B2GP-PLYP-D3(BJ)//ωB97X-D3(BJ) predicts that the splitting of a free HfF4(OH2) molecule into neutral HfF3(OH2) and F fragments (remark: not checked against measurements) has a BDE at 0 K of 6.97 eV.

ωB97M-V//ωB97X-D3(BJ) gives the gas-phase dissociation GaMe2(tBu) → GaMe2 + tBu (remark: not checked against measurements) a BDE at 0 K of 2.72 eV.